Simulation summary

When ordered Sr2TiTa0.5Nb0.5O6 (space group I4/mmm, #139) is calculated with MACE-MPA-0 (machine-learned potential) (remark: doubtful: the cell and its end members may not have kept one structure), the energy relative to the composition-weighted average of Sr2TiNbO6 and Sr2TiTaO6 in their P4/mmm forms is -2.086 meV atom⁻¹.